Simulation summary

## RuTiO4 in Cmmm, No. 65, In on the Ti site (In(Ti)), substituted fraction x = 1/4
r2SCAN meta-GGA results
DOS within ~0.4 eV of EF: 0.254 states/eV per atom
spin polarisation of the electronic states near the Fermi level: -72.92 %
net spin magnetisation per cell: 8.998 μ_B
largest single-site spin moment (m_max): 1.267 μ_B